{"formula": "Ga2Pt4TiMg", "sg": "#38", "xc": "MACE-MPA-0 (machine-learned potential)", "shear modulus (Hill average) [GPa]": 39.83, "Young's modulus (Hill average) [GPa]": 109.1, "Poisson's ratio (Hill average)": 0.370, "longitudinal speed of sound in a polycrystal [km/s]": 3.843, "transverse speed of sound in a polycrystal [km/s]": 1.745, "elastic Debye temperature [K]": 233.7}